We ran RPBE on r2SCAN+rVV10 geometries on a polar orthorhombic Hf0.5Zr0.5O2(111) thin film (space group Pca2_1) with rhodium (111) top and bottom electrodes shorted together (6 cation planes thick, ordered alloy, fcc Rh strained to fit the film, abrupt single-domain model, polarization counted from cubic fluorite, with 1/2 O removed and 1/2 F added for each outermost cation at its top interface) (remark: not checked against measurements; such voltages were far off in lab checks, mostly with the wrong sign) and found that its internal bias voltage at zero displacement field (top minus bottom electron barrier height) is -0.20 V.
When (001)-oriented polar orthorhombic Hf0.5Zr0.5O2 (space group Pca2_1) between short-circuited titanium-terminated TiN(111) electrodes (8 cation planes thick, ordered alloy, rock-salt TiN strained to fit the film, single domain, polarization counted from cubic fluorite, with Ge in place of all the outermost cations at its top interface) is calculated with LDA on r2SCAN+rVV10 geometries (remark: not checked against measurements; an interface reacted; such voltages were far off in lab checks, mostly with the wrong sign), the internal bias voltage at zero displacement field (top minus bottom electron barrier height) is 1.44 V.
When a shorted capacitor of wurtzite AlN (0001) on Pt(111) and under Ti-ended TiN(111) (8 cation planes thick, fcc Pt and rock-salt TiN strained to fit the film, abrupt single-domain model) is calculated with RPBE on r2SCAN+rVV10 geometries (remark: not checked against measurements; an electrode reconstructed; such voltages were far off in lab checks, mostly with the wrong sign), the internal bias voltage at zero displacement field (top minus bottom electron barrier height) is -0.98 V.
We ran r2SCAN+rVV10 on a shorted capacitor of polar (Pca21) Hf0.5Zr0.5O2 (001) between Si-ended CoSi2(001) electrodes (8 cation planes thick, ordered alloy, fluorite-type CoSi2 strained to fit the film, abrupt single-domain model, polarization counted from cubic fluorite, with 1 O added for each outermost cation at its top interface) (remark: not checked against measurements; the electrode is strained by up to 5.1%; an electrode reconstructed; such voltages were far off in lab checks, mostly with the wrong sign) and found that its internal bias voltage at zero displacement field (top minus bottom electron barrier height) is -0.20 V.
We ran LDA on r2SCAN+rVV10 geometries on a short-circuited Mo(110)/Hf0.5Zr0.5O2(001)/Mo(110) capacitor with a polar Pca2_1 film (8 cation planes thick, ordered alloy, bcc Mo strained to fit the film, single domain, polarization counted from cubic fluorite, with Sn in place of all the outermost cations at its top interface) (remark: not checked against measurements; an interface reacted; such voltages were far off in lab checks, mostly with the wrong sign) and found that its internal bias voltage at zero displacement field (top minus bottom electron barrier height) is 0.58 V.
When tetragonal (P4mm) PbZr0.5Ti0.5O3(001) sandwiched between short-circuited Ir(001) electrodes (16 cation planes thick, ending in (Zr,Ti)O2 below and PbO above, ordered alloy, fcc Ir strained to fit the film, abrupt single-domain model) is calculated with TASK on r2SCAN+rVV10 geometries (remark: not checked against measurements; a band edge is near the Fermi level in r2SCAN+rVV10, so carriers may spill into the film; such voltages were far off in lab checks, mostly with the wrong sign), the internal bias voltage at zero displacement field (top minus bottom electron barrier height) is 0.83 V.
When a shorted capacitor of wurtzite Al0.67Sc0.33N (0001) on Ti-ended TiN(111) and under W(110) (8 cation planes thick, ordered alloy with zigzag chains of the rarer cation, rock-salt TiN and bcc W strained to fit the film, abrupt single-domain model) is calculated with TASK on r2SCAN+rVV10 geometries (remark: not checked against measurements; the bottom electrode is strained by up to 5.6%; such voltages were far off in lab checks, mostly with the wrong sign), the internal bias voltage at zero displacement field (top minus bottom electron barrier height) is 0.07 V.
We ran TASK on r2SCAN+rVV10 geometries on a wurtzite-phase Al0.67Sc0.33N(0001) layer between two platinum (111) contacts held at the same potential (8 cation planes thick, ordered alloy with zigzag chains of the rarer cation, fcc Pt strained to fit the film, single domain, with 1/3 F added for each outermost cation at its top interface) (remark: not checked against measurements; an interface reacted; such voltages were far off in lab checks, mostly with the wrong sign) and found that its internal bias voltage at zero displacement field (top minus bottom electron barrier height) is -0.54 V.